Simulation summary

1. ScHfIn (space group P4/nmm): PET-MAD-S 1.6 (machine-learned potential) bulk modulus B 69 GPa
2. Na2LuScTe4 (space group P2/m): PET-OMat-S (machine-learned potential) formation energy per atom -1.2 eV/atom